Cu<sub>2</sub>Ga<sub>2</sub>S<sub>5</sub> (P-3m1, No. 164), at the lattice parameters of Mn<sub>2</sub>Ga<sub>2</sub>S<sub>5</sub> / r2SCAN meta-GGA (remark: doubtful) / N(E) within ~0.2 eV of E<sub>F</sub> 0.490 states/eV per atom